Within r²SCAN+rVV10, K3TaS4 (space group Pnma) is found to have a bulk modulus of 22 GPa.

Within DFT-r2SCAN, Sr2Ni2ZrS5 (space group C2/m) is found to have a maximum spin moment within an atomic sphere of 0.73 Bohr magnetons.